{"compound": "K2Au2NpTe4", "space_group": "C2/m", "method": "r²SCAN+rVV10", "magnetisation [T]": 0.14, "spin polarisation at Fermi level [%]": 60}
{"compound": "Ca2Mg2NiAs3", "space_group": "P63/mmc", "method": "r2SCAN meta-GGA", "magnetisation [T]": 0.032, "spin polarisation at Fermi level [%]": -69}
{"compound": "Ag4CuCl7", "space_group": "Cm", "method": "r²SCAN+U+rVV10", "magnetisation [T]": 0.064, "spin polarisation at Fermi level [%]": -38}
{"compound": "Ag5Mn3Cl16", "space_group": "Cm", "method": "r²SCAN+U+rVV10", "magnetisation [T]": 0.21, "spin polarisation at Fermi level [%]": 62}
{"compound": "Ca6RuGa2", "space_group": "P-62m", "method": "r2SCAN meta-GGA", "magnetisation [T]": 0.014, "spin polarisation at Fermi level [%]": -8}
{"compound": "ScZrS", "space_group": "P4/nmm", "method": "r2SCAN meta-GGA", "magnetisation [T]": 0.067, "spin polarisation at Fermi level [%]": -35}
{"compound": "Pu2TeF4", "space_group": "R-3m", "method": "r2SCAN meta-GGA", "magnetisation [T]": 0.97, "spin polarisation at Fermi level [%]": 100}
{"compound": "V5Fe6Al", "space_group": "Immm", "method": "r2SCAN meta-GGA", "magnetisation [T]": 0.38, "spin polarisation at Fermi level [%]": -18}
{"compound": "Gd3Al2", "space_group": "P42/mnm", "method": "r2SCAN meta-GGA", "magnetisation [T]": 2.17, "spin polarisation at Fermi level [%]": 29, "lab value": "Gd3Al2 (phase not stated): saturation moment per atom = 4.29 μB (polycrystal)"}
{"compound": "URuAl", "space_group": "P-62m", "method": "r2SCAN meta-GGA", "magnetisation [T]": 0.45, "spin polarisation at Fermi level [%]": 16}
{"compound": "Mn4Co8Ga3Ge", "space_group": "R-3m", "method": "r2SCAN meta-GGA", "magnetisation [T]": 1.15, "spin polarisation at Fermi level [%]": 40}
{"compound": "TaMnCoIr", "space_group": "Pmmm", "method": "r2SCAN meta-GGA", "magnetisation [T]": 1.16, "spin polarisation at Fermi level [%]": 69}